Compound	Space group	Case	Theory	Result
Hf3Rh6Zn2Ga	Immm	at 10 GPa	GGA-PBEsol	lowest optical phonon at the zone centre (negative if imaginary) 87.42 cm⁻¹
KSnH	Ama2	-	r²SCAN	mean electron effective mass 0.47 electron masses